Within PBEsol + Boltzmann transport with a constant mean free path, ZrRuSi in P-62m (r2SCAN structure) (remark: not checked against measurements) is found to have an orbital MR (B ⊥ I, Bλ = 100 T nm, three-axis average) of 1.8 %, an orbital MR (B ⊥ I, Bλ = 1000 T nm, three-axis average) of 56 %, a three-axis-averaged longitudinal orbital magnetoresistance at Bλ = 100 T·nm of 0.65 % and a three-axis-averaged longitudinal orbital magnetoresistance at Bλ = 1000 T·nm of 13 %. Within B3LYP-D4/C-PCM, the first transition state in the aqueous cleavage of the Si-O bond of Si(OH)-O at a corner of the prism Si6O9, on the edge between its two triangles, whose other corners bear H (a cluster model of SiO2) by HF with H3O⁺ (3 further explicit waters, etchant at 1 mol/L, its parts already together, associative path; at this point: Si-F forms and H transfer) is found to have a d(Si–O) for the bond to the leaving group of 1.638 Å, a magnitude of the imaginary vibrational frequency of 234 cm^-1, a forming Si–F bond distance of 2.167 Å and an angle θ between the incipient bond and the bond to the leaving group (LG) of 82 °. Within scalar-relativistic r2SCAN, an isolated pair of neutral Br and Mo atoms (lowest electronic state found, spin-unrestricted) is found to have a number of spin-up minus spin-down electrons with the atoms 0.35 Å apart of 1, a number of spin-up minus spin-down electrons with the atoms 0.4 Å apart of 1, a number of spin-up minus spin-down electrons with the atoms 0.45 Å apart of 1, a number of spin-up minus spin-down electrons with the atoms 0.5 Å apart of 3, a number of spin-up minus spin-down electrons with the atoms 0.6 Å apart of 1 and a number of spin-up minus spin-down electrons with the atoms 0.7 Å apart of 1. Si–N bond rupture upon H3PO4 attack on the silicon nitride model compound SiF3-NH2 in aqueous media (3 extra explicit H2O, [etchant] = 1 M, associative alternative to the lowest pathway found) was studied in PBE0-D3(BJ)/SMD//B3LYP-D4 (remark: this method missed its lab check; rough, as a constrained structure stands in for a saddle; ωB97M-V's Si-N barriers are far below those from measured etch rates), where its Gibbs free energy barrier at 25 °C (largest rise from the reactants or any preceding minimum) equals 76.2 kJ mol⁻¹. the SiCl(a) → Cl(a) + Si(a) dissociation step on the Si-terminated (112) facet of tetragonal MoSi2 was studied in harmonic transition-state theory on optB88-vdW//rev-vdW-DF2 (remark: the same calculation in rev-vdW-DF2 missed its lab check on barriers; the surface itself rearranges; the saddle has no imaginary mode on a rigid slab; the saddle is mainly another motion than the bond's breaking), where its log₁₀ of the forward rate constant kf (s⁻¹) at 200 °C equals 10.3, its log₁₀ of the forward rate constant kf (s⁻¹) at 300 °C equals 10.7 and its log₁₀ of the forward rate constant kf (s⁻¹) at 400 °C equals 11.0. the second transition state in the aqueous cleavage of the Ga-Sb bond of GaCl2(H2O)-SbH2 (a cluster model of GaSb) by acid hydrolysis with H3O⁺ (3 further explicit waters, etchant at 1 mol/L, hydrolysis; at this point: Ga-Sb breaks) was studied in ωB97M-V/SMD//B3LYP-D4, where its Wiberg bond index of the Ga–Sb bond to the leaving group equals 0.59, its IAO-derived charge of the gallium center equals 0.90 e and its IAO charge on the leaving Sb equals 0.62 e. Ir in Fm-3m (in tension along [111], other stresses relaxed) was studied in DFT (r2SCAN) (remark: past the first instability in r2SCAN), where its minimum eigenvalue of the acoustic tensor at 10% tensile strain equals 84.3 GPa and its minimum eigenvalue of the acoustic tensor at 15% tensile strain equals 15.3 GPa. the gas-phase reaction WO(OtBu)4 → WO(OH)(OtBu)3 + Me2C=CH2 was studied in PBE0-D3(BJ) (remark: not checked against measurements), where its enthalpy change of the reaction at 298 K equals 67.5 kJ mol⁻¹ and its reaction entropy ΔSr (298 K, 1 bar) equals 204 J/(mol K). Within PW6B95-D3(BJ)//ωB97X-D3(BJ), the gas-phase abstraction Ru(cymene)(tmm) + OH → Ru(cyclo[C(CH(CH2)(CH3))CHCHC(CH3)CHCH])(tmm) + H2O (cymene: p-cymene, tmm: trimethylenemethane) (remark: the same calculation in ωB97M-V missed its lab check on activation energies) is found to have an enthalpy of activation at 298 K (doublet pathway, from separated reactants) of -16.7 kJ mol⁻¹. Mo replacing Ga in gallium nitride (charge state +3) was studied in r2SCAN + T-matrix (remark: not checked against measurements; the defect's scattering is probably a little low; a weak resonance can come from the cell's size), where its resonance frequency for phonon scattering equals 7.7 THz. Within DFT (PBEsol), ScCd7 in Cmcm, No. 63 (after r2SCAN structural relaxation, unit cell with a < c < b) is found to have a Sharvin conductance per unit area through the (001) plane of 0.429 ×10¹⁵ S/m², a Sharvin conductance per unit area through the (100) plane of 0.433 ×10¹⁵ S/m², a Sharvin conductance per unit area through the (010) plane of 0.447 ×10¹⁵ S/m², a Sharvin conductance per unit area through the (110) plane of 0.442 ×10¹⁵ S/m², a Sharvin conductance per unit area through the (101) plane of 0.431 ×10¹⁵ S/m² and a Sharvin conductance per unit area through the (011) plane of 0.456 ×10¹⁵ S/m². A defect pair of Cl replacing O and C replacing Al in α-aluminum oxide (charge state +2) was studied in DFT (r2SCAN) (remark: such values missed their lab check), where its average change in oxygen 1s binding energy from its perfect-crystal value for 2 atoms 1.2 Å from the defect center (initial-state approximation) equals 3.17 eV, its ΔEB(O 1s) w.r.t. perfect bulk (initial-state approx., 1 atom, 1.6 Å from defect center) equals 3.22 eV, its ΔEB(O 1s) w.r.t. perfect bulk (initial-state approx., 1 atom, 2.5 Å from defect center) equals 1.00 eV, its average change in oxygen 1s binding energy from its perfect-crystal value for 2 atoms 2.8 Å from the defect center (initial-state approximation) equals 0.96 eV, its average change in oxygen 1s binding energy from its perfect-crystal value for 2 atoms 3.1 Å from the defect center (initial-state approximation) equals -0.94 eV and its average change in oxygen 1s binding energy from its perfect-crystal value for 2 atoms 4.3 Å from the defect center (initial-state approximation) equals 1.34 eV. θ-TaN(0001) with a full layer of NH in the next N sites and adsorbed WF6 (molecular adsorbate, areal density 1.12 nm⁻²) was studied in vdW-DF2 (remark: not checked against measurements; an idealized termination), where its electronic adsorption energy ΔE_ads, exothermic negative equals -0.99 eV. Within LAK on r2SCAN geometries, an H atom (neighbours Ga at 1.69 Å (which has 3 O), Zn at 1.71 Å (3 O); nearest O at 2.73 and 2.81 Å) at an O vacancy holding one H (charge 0; as H on metal; the missing O was bonded to 2 Ga and 1 Zn; nearest metals Zn at 1.6 Å, Ga at 1.8 Å, Zn at 3.0 Å, Ga at 3.0 Å and Zn at 3.4 Å) in a-GaZnO (Ga:Zn = 1:2) (remark: a learned potential made the glass; this form is never the stable one in HSE06) is found to have a site-projected s spin magnetisation (PAW sphere) of 0.000 electrons. K interstitial in a-SiOCN with 11% H (q = +1 e, Fermi level in mid-gap, arithmetic mean over the global-minimum sites of the cells) was studied in PBEsol on r2SCAN geometries (remark: not checked against measurements; the glass is a bond-switching model), where its E_sol vs. bulk K equals -1.61 eV and its dissolution energy with respect to a free K atom equals -2.54 eV. isolated W atom on free-standing monolayer h-BN with a four-atom hole (one N and its 3 neighbours) passivated by one H on each of its 6 rim atoms (at the saddle point for penetration through the sheet) was studied in r2SCAN+rVV10, where its atom-to-midplane distance of the sheet equals 0.39 Å, its electrons lost by W according to Bader charge analysis equals 0.37 e, its Hirshfeld atomic spin moment, W equals 1.72 μB, its total spin magnetic moment equals 2 μB, its nearest-neighbor W–B distance equals 2.10 Å and its nearest-neighbor W–N distance equals 2.13 Å. the Pt_Al defect 4.1 Å beneath the Al/Co-terminated (110) surface of CoAl was studied in r2SCAN+rVV10 on rescaled rev-vdW-DF2 geometries (remark: the same calculation in rev-vdW-DF2 missed its lab check on pure metals; the slab may have a lower magnetic state; run without spin, though it may be magnetic), where its substitution energy of Pt for Al relative to bulk Pt and bulk Al equals 2.23 eV. Cu vacancy in CuAl2 in I4/mcm was studied in r2SCAN + dilute-defect thermodynamics (remark: not checked against measurements), where its E_f,eff (low T, stoichiometric composition) equals 0.88 eV. Within HSE06-D3(BJ)//r2SCAN+rVV10 with a CCSD(T) cluster correction, the etch step (*O)3Si(CH3) + H2O(g) → (*O)2Si(CH3)(OH) + *OH (H2O breaking the Si-O back bond) on amorphous SiO2 with 4.1 Si-CH3 per nm² (at the Si that starts bonded to O at 1.62, O at 1.64, O at 1.67 and C at 1.85 Å, whose 1.62 Å bond breaks, 1.45 nm² cell) (remark: r2SCAN+rVV10 missed its lab check on barriers; may include the release of crowding strain; one patch of a glass that a learned potential made; one site of one small amorphous model) is found to have a forward barrier from the adsorbed state of 1.62 eV, an energy of the transition state with respect to the infinitely separated reactants of 1.29 eV and an energy barrier for the reverse reaction of 0.92 eV. Pb replacing Al in aluminum arsenide was studied in hybrid DFT (HSE06) (remark: a lower state may be missing; this method missed its lab check on levels), where its zero-phonon energy for hole capture at a centre of charge 0 equals 1.60 eV, its Franck-Condon shift dFC for capture of a hole by a center of charge 0 equals 0.25 eV, its average phonon energy ⟨ħω⟩ for hole trapping at a defect of charge 0 equals 35 meV, its Huang–Rhys factor S (lower bound, hole capture, q = 0) equals 7.1, its classical barrier for nonradiative hole capture in charge state 0 equals 1.83 eV and its emission peak energy for radiative hole capture in charge state 0 equals 1.35 eV. solid Sr(C9H10BN6)2 (C9H10BN6 has SMILES c1cnn([BH-](n2cccn2)n2cccn2)c1) (4 formula units per primitive cell of the P21/c molecular crystal) was studied in rev-vdW-DF2 (remark: this method missed its lab check on differences between like compounds; this functional's sublimation energies depend on the pseudopotentials), where its vibrationless sublimation energy Δ_subE at 0 K equals 160.3 kJ mol⁻¹, its sublimation enthalpy at 298 K from the static energy with a −2RT correction equals 155.3 kJ mol⁻¹, its crystal dissociation energy into unrelaxed monomers equals 170.8 kJ mol⁻¹ and its ΔE_intra (crystal conformation → relaxed gas-phase conformation) equals -10.6 kJ mol⁻¹. Within transition-state theory on PBE0-D3(BJ), the gas-phase reaction TeH(CF3) → Te + CHF3 (remark: not checked against measurements; the products need a change of spin) is found to have a log10 k_uni (s⁻¹) in the high-pressure limit at 200 °C of -9.3, a log10 k_uni (s⁻¹) in the high-pressure limit at 300 °C of -5.4 and a log10 k_uni (s⁻¹) in the high-pressure limit at 400 °C of -2.7. gaseous Rh(C2H4)2⁻ (singlet, anion of: bis(ethylene)rhodium) was studied in ωB97X-D3(BJ), where its center-to-ligand d_min(Rh–C) equals 2.041 Å, its maximum centre-to-ligand Rh–C distance equals 2.100 Å and its C2H4-Rh-C2H4 angle equals 141 degrees. An In atom (bonded to 6 O; 4.00 Å from the defect) at an O vacancy holding one H (charge -1; as H on metal; the missing O was bonded to 1 In and 2 Ga; nearest metals In at 1.6 Å, Ga at 1.7 Å, Ga at 2.0 Å, Zn at 3.4 Å and In at 3.8 Å) in amorphous In-Ga-Zn oxide (In:Ga:Zn = 1:2:1) was studied in DFT (r2SCAN) (remark: not checked against measurements; a learned potential made the glass; metals trap two of the electrons, and in HSE06 such forms are almost never as stable as charge +1; without the cell's charged background, about 0.2 eV higher per unit of positive charge; with the core hole its sign may differ), where its In 1s XPS binding energy shift (initial-state approximation) referenced to the mean of all In sites in the defect-free film equals -0.67 eV and its change in the atom's initial-state In 1s binding energy on introducing the defect equals 0.07 eV.